Relaxed structures from a DFT study of an O vacancy near the interface of orthorhombic HfO2(100) on amorphous SiO2

They can include metastable forms and reference structures, such as a clean host or a free molecule. Learned potentials proposed many of the starting structures, and made any amorphous part.

A periodic cell (Hf100O347Si74, charge -2), relaxed in HSE06:
521
Lattice="11.312 11.2991 0 -11.2096 11.2991 0 0 0 25.829" pbc="T T T"
O 0.672 1.271 0.035
O -1.625 7.962 0.021
O -0.103 21.593 0.048
O -0.089 10.16 0.064
O -4.532 12.583 0.089
O 2.941 17.264 0.142
O 2.896 6.042 0.197
O -6.296 7.621 0.215
O 6.771 12.37 0.178
O 0.315 6.7 0.325
O 4.956 7.646 0.251
O -4.037 8.9 0.294
O 7.267 8.875 0.253
O -8.83 10.796 0.276
O -1.955 13.183 0.308
O 9.332 13.231 0.285
O 0.422 18.098 0.329
O 2.448 10.904 0.399
O 4.921 15.434 0.403
O -6.269 15.476 0.4
Hf 1.104 4.839 0.801
Hf 2.414 13.104 0.947
Hf -2.149 15.43 0.898
Hf -2.212 4.14 0.959
Hf -7.686 9.224 0.994
Hf 1.132 16.258 0.957
Hf 3.554 9.267 1.099
Hf -0.009 8.508 1.22
Hf -4.604 10.844 1.161
Hf 0.048 19.924 1.186
Hf 6.803 10.671 1.29
Hf -8.578 12.705 1.318
Hf 4.669 17.139 1.303
Hf 4.634 5.849 1.363
Hf -3.096 7.409 1.408
Hf -0.848 11.867 1.423
Hf 5.911 14.079 1.355
Hf -2.987 18.729 1.387
Hf 10.463 11.957 1.45
Hf -5.528 14.025 1.453
O -0.41 3.746 1.848
O -2.605 10.724 1.758
O 8.757 10.752 1.767
O 4.248 12.905 1.782
O -0.345 15.007 1.828
O -4.723 6.185 1.875
O 1.856 8.44 1.894
O -4.624 17.614 1.887
O 1.922 19.772 1.879
O 2.007 3.258 2.326
O -5.92 10.002 2.414
O 5.276 10.042 2.392
O 0.957 12.371 2.432
O -3.571 14.638 2.364
O 7.68 14.628 2.421
O 2.053 14.674 2.433
O 0.853 1.098 2.545
O -1.31 19.237 2.544
O -2.433 5.595 2.582
O -7.127 7.875 2.63
O -1.406 7.904 2.559
O -2.329 16.924 2.56
O 3.222 16.863 2.639
O 3.141 5.481 2.69
O 4.143 7.827 2.662
O -0.316 10.172 2.674
O -4.674 12.31 2.7
O 6.486 12.309 2.739
O -0.214 21.508 2.676
O -8.312 10.985 2.83
O -5.861 15.587 2.936
O 0.769 17.441 2.932
O 0.676 6.188 3
O 7.483 8.733 2.962
O 2.994 10.692 3.031
O 5.308 15.332 3.006
O -1.527 1.677 3.122
O -3.776 8.531 3.074
O -1.449 12.926 3.103
Hf -6.548 11.865 3.501
Hf 0.253 2.889 3.604
Hf -4.245 5.115 3.639
Hf 2.379 7.222 3.605
Hf 4.61 11.808 3.595
Hf 0.289 14.128 3.581
Hf -4.123 16.453 3.594
Hf 2.456 18.604 3.595
Hf -2.089 9.67 3.686
Hf 9.236 9.693 3.702
Hf 3.546 3.743 3.76
Hf -1.03 6.302 4.02
Hf -5.641 8.572 3.963
Hf 5.63 8.556 3.955
Hf 1.228 10.816 3.966
Hf -10.026 10.891 4.012
Hf 7.95 13.129 4.021
Hf -3.292 13.155 3.985
Hf 3.449 15.361 4.004
Hf -0.938 17.597 4.003
O -0.994 4.238 4.526
O -5.496 6.496 4.482
O 5.872 6.542 4.511
O 1.249 8.743 4.513
O -3.203 11.085 4.545
O 8.08 11.092 4.542
O -7.842 13.098 4.521
O 3.534 13.278 4.462
O -0.904 15.536 4.507
O 1.314 20.083 4.481
O -6.253 10.337 5.008
O 5.057 10.337 5.006
O 0.555 12.579 5.001
O -3.934 14.9 5.018
O -1.67 19.397 5.031
O 0.465 1.333 5.058
O 1.7 3.573 5.147
O -1.755 8.101 5.058
O 7.3 14.876 5.052
O 2.782 17.109 5.098
O -2.868 5.826 5.207
O 2.658 5.974 5.235
O -7.356 8.059 5.235
O -0.602 10.341 5.244
O 1.708 14.838 5.209
O -2.741 17.131 5.205
O -0.536 21.666 5.245
O 3.995 8.079 5.26
O -5.06 12.636 5.28
O 6.197 12.614 5.319
O -6.6 15.51 5.618
O -4.368 8.816 5.7
O 6.949 8.83 5.667
O 2.453 11.052 5.706
O -2.083 13.344 5.742
O 4.687 15.555 5.716
O 0.236 17.833 5.712
O 0.08 6.505 5.772
O -8.888 11.013 5.751
O 9.14 13.34 5.776
Hf 4.521 6.288 6.201
Hf 0.061 8.595 6.239
Hf -4.464 10.883 6.245
Hf 2.333 13.089 6.247
Hf 0.122 19.916 6.238
Hf -2.201 4.091 6.276
Hf 6.818 10.869 6.255
Hf -8.949 13.127 6.267
Hf -2.148 15.383 6.263
Hf 4.595 17.628 6.251
Hf 1.37 5.127 6.61
Hf -3.189 7.421 6.575
Hf 3.632 9.637 6.589
Hf -7.637 9.655 6.585
Hf -0.909 11.928 6.573
Hf 10.351 11.953 6.604
Hf -5.405 14.194 6.62
Hf 5.873 14.183 6.647
Hf 1.4 16.418 6.635
Hf -3.146 18.707 6.566
O -4.88 6.222 7.112
O 1.899 8.545 7.137
O -4.831 17.509 7.106
O 1.952 19.811 7.123
O -0.377 3.943 7.154
O -2.649 10.806 7.168
O 8.627 10.804 7.173
O -7.115 13.052 7.181
O 4.148 13.053 7.182
O -0.323 15.277 7.159
O 0.807 1.139 7.606
O -1.417 7.952 7.64
O -5.883 10.221 7.636
O 5.384 10.213 7.628
O 0.855 12.444 7.561
O -1.359 19.24 7.612
O 3.164 5.619 7.714
O -3.617 14.74 7.682
O 7.645 14.744 7.71
O 3.181 16.947 7.671
O -2.523 5.681 7.815
O -7.01 7.958 7.838
O -0.282 10.184 7.793
O -2.476 16.974 7.814
O -0.224 21.478 7.795
O 1.969 3.388 7.898
O 4.242 7.957 7.854
O -4.728 12.47 7.93
O 2.024 14.683 7.908
O 6.536 12.469 7.95
O 0.768 6.245 8.336
O -3.773 8.539 8.336
O 7.489 8.533 8.326
O 0.808 17.543 8.334
O -1.535 1.748 8.43
O -8.204 10.785 8.367
O 3.06 10.799 8.36
O -1.485 13.051 8.411
O -5.981 15.248 8.399
O 5.28 15.258 8.417
Hf 2.489 7.4 8.845
Hf -2.081 9.71 8.845
Hf 9.181 9.706 8.847
Hf 2.536 18.707 8.843
Hf 0.172 2.883 8.915
Hf -4.346 5.212 8.88
Hf 4.76 11.943 8.919
Hf -6.505 11.95 8.914
Hf 0.222 14.174 8.907
Hf -4.305 16.508 8.866
Hf -10.056 10.801 9.122
Hf 1.208 10.783 9.11
Hf -1.051 17.703 9.148
Hf -1.091 6.41 9.152
Hf 3.402 4.047 9.312
Hf -5.594 8.685 9.264
Hf 5.667 8.675 9.262
Hf -3.326 13.228 9.304
Hf 7.937 13.228 9.324
Hf 3.455 15.328 9.319
O 1.207 8.738 9.647
O 1.257 20.043 9.64
O -5.591 6.589 9.678
O 5.669 6.584 9.682
O -0.991 4.342 9.811
O -0.94 15.637 9.804
O -3.027 11.23 9.95
O 8.232 11.224 9.946
O -7.706 13.258 9.967
O 3.57 13.261 9.971
O 0.614 1.23 10.101
O 0.692 12.522 10.066
O -1.704 8.148 10.216
O -6.126 10.446 10.222
O 5.146 10.443 10.216
O 2.772 17.121 10.231
O -1.653 19.441 10.207
O 2.714 5.829 10.251
O -0.602 10.352 10.325
O -0.553 21.647 10.328
O -2.885 5.962 10.369
O -3.943 15.008 10.374
O 7.319 15.014 10.389
O -2.837 17.258 10.368
O -7.397 8.178 10.519
O 3.869 8.179 10.531
O 1.591 3.545 10.598
O -5.06 12.764 10.584
O 6.207 12.762 10.597
O 1.642 14.837 10.592
O 6.967 8.925 10.948
O -0.004 6.55 10.997
O -4.301 8.929 10.95
O -6.583 15.597 11.028
O 4.678 15.594 11.036
O 0.05 17.85 10.988
O -2.162 2.211 11.136
O -9.012 10.825 11.1
O 2.251 10.815 11.097
O -2.111 13.509 11.124
Hf 4.442 6.389 11.418
Hf 0.117 8.646 11.404
Hf 4.497 17.685 11.411
Hf 0.169 19.941 11.4
Hf -2.253 4.268 11.461
Hf 2.214 12.849 11.469
Hf -9.052 12.862 11.479
Hf -2.207 15.565 11.453
Hf -4.562 10.937 11.625
Hf 6.709 10.932 11.628
Hf -1.288 11.715 11.637
Hf 9.992 11.72 11.644
Hf 1.227 5.265 11.827
Hf -3.063 7.541 11.807
Hf 1.28 16.562 11.811
Hf -3.012 18.837 11.808
O -4.898 6.327 12.139
Hf -5.324 14.347 12.062
Hf 5.943 14.346 12.07
O -4.848 17.634 12.141
O 1.8 8.22 12.288
Hf -7.931 9.475 12.262
Hf 3.327 9.472 12.275
O 1.855 19.519 12.277
O -0.448 3.985 12.497
O -0.394 15.288 12.473
O 0.275 1.485 12.599
O -2.838 11.056 12.565
O 8.434 11.056 12.562
O 0.325 12.783 12.566
O 3.002 5.798 12.81
O 3.053 17.094 12.797
O -1.395 8.158 12.854
O -0.316 10.297 12.898
O -7.758 12.314 12.935
O 3.507 12.304 12.928
O -1.344 19.459 12.852
O -0.255 21.592 12.9
O -2.496 5.79 12.953
O -6.108 10.361 13.033
O 5.158 10.356 13.033
O -2.447 17.086 12.953
O -6.652 7.706 13.145
O -5.143 12.566 13.085
O 6.124 12.563 13.093
O 1.896 3.274 13.246
O 4.606 7.71 13.154
O 1.953 14.567 13.219
O -3.759 15.089 13.186
O 7.511 15.087 13.195
Si 0.283 2.874 13.396
Si 0.339 14.173 13.36
Si -5.171 7.193 13.548
O -3.987 8.235 13.525
O 7.277 8.238 13.527
Si 6.088 7.2 13.551
O -6.67 14.717 13.562
O 4.592 14.711 13.56
Si -6.439 11.812 13.735
Si 4.825 11.808 13.734
O 0.85 17.129 13.742
O 0.8 5.832 13.76
Si -0.953 9.259 13.98
Si -0.896 20.556 13.981
Si -3.449 5.133 14.109
Si -3.408 16.432 14.106
O -8.535 9.84 14.152
O 2.725 9.843 14.164
Si 2.277 6.111 14.297
Si 3.214 14.794 14.344
Si 2.326 17.403 14.283
Si 3.168 3.502 14.359
O -4.779 5.98 14.598
O -4.737 17.281 14.596
O 0.314 8.722 14.81
O -0.184 13.992 14.826
O 0.372 20.01 14.805
O -0.249 2.688 14.862
O -2.091 9.575 15.088
O 9.19 9.58 15.101
O 2.935 16.167 15.139
Si 1.947 20.203 15.145
O 2.894 4.877 15.153
O 2.532 7.423 15.18
Si 1.888 8.914 15.16
O 2.591 18.713 15.164
O -2.552 4.956 15.442
O -6.456 11.959 15.367
O 4.799 11.954 15.365
O 2.905 13.637 15.44
O -2.523 16.26 15.446
O -8.343 13.649 15.463
O 0.449 11.592 15.928
O -10.813 11.598 15.962
Si -0.141 13.07 16.144
Si -0.211 1.769 16.186
Si -7.11 13.1 16.344
Si 4.139 13.102 16.328
O -1.76 7.325 16.419
O -1.71 18.625 16.428
O -1.691 12.88 16.544
O -6.145 14.405 16.543
O 5.1 14.413 16.506
Si -2.072 8.912 16.577
O 9.555 12.86 16.603
Si -2.001 20.216 16.59
Si -1.858 5.739 16.688
O 1.801 9.521 16.685
Si -1.816 17.038 16.687
O 1.871 20.807 16.671
O -0.414 16.299 17.021
O -0.46 5.006 17.061
Si 0.558 10.464 17.111
Si 0.64 21.751 17.122
O 0.574 2.63 17.306
O -0.847 9.659 17.347
O 0.651 13.933 17.255
O -3.707 14.307 17.327
O 7.53 14.327 17.32
O -3.498 9.102 17.377
O 7.786 9.118 17.392
O -0.768 20.95 17.367
Si 6.066 14.839 17.725
O 3.71 12.666 17.838
Si -2.479 13.425 17.833
Si -5.166 14.8 17.763
O -7.533 12.645 17.85
Si 8.744 13.445 17.864
Si -0.186 3.802 18.124
O -2.662 5.52 18.053
Si -0.119 15.095 18.076
O 6.116 16.416 18.115
O -2.596 16.813 18.068
O -5.123 16.369 18.178
O -10.351 11.286 18.476
O 0.807 11.337 18.46
O -3.022 12.159 18.649
O -1.539 3.087 18.698
O 8.149 12.219 18.712
O -1.451 14.362 18.672
Si -4.2 8.851 18.841
Si 7.114 8.864 18.87
Si -3.945 5.759 18.96
O -5.62 13.923 19.04
O 5.581 14.012 19.021
Si -3.87 17.046 18.994
O -5.814 8.956 19.125
O 7.313 7.322 19.244
O 5.515 9.043 19.196
O -3.939 7.327 19.254
Si -6.951 13.056 19.327
Si 4.272 13.115 19.312
O 0.768 15.604 19.295
O 0.694 4.287 19.361
O 1.469 6.781 19.723
O 1.356 18.168 19.656
O 0.712 9.272 19.852
O -3.517 9.886 19.869
O 7.899 9.856 19.876
Si 0.366 10.83 19.931
Si -2.739 11.289 19.971
Si 8.54 11.326 19.994
O 0.658 20.638 20.045
Si 0.452 22.218 19.963
O 10.119 11.252 20.13
O -6.555 11.719 20.117
O 4.719 11.807 20.119
O -1.193 11.002 20.167
Si 1.248 16.705 20.34
O -3.811 5.01 20.372
Si 1.208 5.349 20.436
O -8.14 8.661 20.416
O -7.861 13.877 20.396
O 3.321 13.934 20.354
O -3.705 16.334 20.424
Si 1.629 8.168 20.538
O 3.162 8.682 20.472
Si -6.533 8.692 20.576
Si 4.766 8.761 20.631
Si 1.632 19.489 20.552
O 2.721 16.377 20.883
O 2.592 4.913 21.1
O 1.089 11.626 21.116
O -10.084 11.728 21.108
O -3.2 12.158 21.218
O -6.104 15.645 21.151
O 5.146 15.561 21.235
O -6.033 7.343 21.321
O 8.019 12.074 21.298
O 5.275 7.413 21.362
Si 3.614 15.159 21.413
Si 3.646 3.78 21.481
O 0.26 16.787 21.623
O 0.17 5.547 21.662
O -6.092 9.815 21.658
O 5.151 9.915 21.703
Si -6.485 11.366 21.701
Si 4.743 11.464 21.707
Si -4.609 15.876 21.684
Si 6.657 15.854 21.667
O 0.988 7.986 22.016
O 1.141 19.199 22.066
O -3.985 14.5 22.221
O 7.353 14.512 22.201
O 3.322 11.671 22.378
Si -3.943 12.909 22.401
Si 7.298 12.927 22.422
O -7.881 11.522 22.451
O -5.433 12.294 22.487
O 5.776 12.405 22.512
Si -9.436 11.882 22.568
Si 1.746 11.882 22.557
O -4.714 5.702 22.806
Si 0.436 6.67 22.813
O -4.69 17.012 22.834
Si 0.525 17.881 22.799
Si -5.751 6.946 22.873
Si 5.505 6.975 22.91
O 3.364 14.93 22.996
O 1.423 13.365 23.119
O -7.59 14.741 23.062
O 1.582 2.041 23.2
O 4.184 17.897 23.621
O 4.119 6.657 23.651
O -0.921 6.78 23.67
O -5.042 8.14 23.73
O 1.236 10.818 23.67
O -10.104 10.874 23.654
O -3.101 12.63 23.749
O -0.821 18.062 23.654
O 1.634 6.337 23.814
O 6.206 8.178 23.758
O 8.12 12.672 23.79
O 1.696 17.45 23.804
Si 2.518 14.102 24.112
Si 2.616 2.836 24.215
Si 2.908 18.173 24.613
Si 2.862 6.961 24.669
O 3.335 13.009 24.942
O 1.774 3.855 25.111
O 2.704 8.494 25.145
O 2.754 19.7 25.087
Si -5.358 8.65 25.215
Si 5.878 8.671 25.246
Si -10.17 11.122 25.236
Si -3.271 13.313 25.192
Si -1.149 6.418 25.254
Si 1.14 11.013 25.258
O -7.865 13.206 25.321
Si 7.951 13.218 25.276
O -3.531 14.874 25.326
Si -1.028 17.77 25.256
O -0.714 4.757 25.46
O -6.085 10.07 25.516
O 1.885 14.837 25.469
O -0.55 16.121 25.5
O 5.214 10.099 25.619
O 7.447 14.711 25.614
O 0.609 12.479 25.744
O -2.706 5.904 25.812
O -2.567 17.258 25.811
O -1.517 19.331 25.81
